Simulation summary

single lead atom migrating along the O–Si⁴⁺–O linkage around site 12 (Si–O–Si angles 131° and 129°) at the model A Si(110)–SiO2 interface subjected to +3.8% strain
functional: PET-MAD (a learned potential)
defect formation energy E_form, taking the atom in crystalline silicon as the reference: 2.34 eV
final-state energy relative to the initial state of the hop: 0.612 eV

oxygen on a monolayer of Pd on Ru(0001), after 100 L of O2 at 300 K
functional: kinetic Monte Carlo on BEEF-vdW (VASP)
θO: 0.00 ML